DFT results

We ran r²SCAN on the (111) surface of W4Tc in P42/mmc and found that its surface energy γ is 3.70 J m⁻².